DFT results

- HfSnGe2O8 (Cmm2), neutral Hf-on-Ge antisite (site 2 of 2), 24-atom cell, from the pure elements: revTPSS (remark: doubtful: it includes the strain energy of another functional's geometry) defect formation energy -5.09 eV
- WO3 (Cmcm), neutral O vacancy (next to 1 W), 32-atom cell, W-rich: DFT (r2SCAN) (remark: doubtful) defect formation energy 1.47 eV